gas-phase reaction Ru(C6H6) + C6H5OH → RuH(OC6H5)(C6H6), second reactant: a molecular model of a phenolic hydroxyl; surface modeled: an oxidised carbon mask, or a resist by ωB97X-V -> Hirshfeld charge of Ru in the first reactant 0.20 e
gas-phase addition of BH3 to RuOF4 to form RuH(BH2O)F4 by ωB97X-D3(BJ) -> Hirshfeld charge of Ru in the first reactant 1.00 e, length of the reacting B–H bond in the second reactant 1.20 Å, Mayer bond order in reactant 2 of the B–H bond involved in the reaction 0.98, net atomic charge of B in the second reactant from Hirshfeld analysis 0.18 e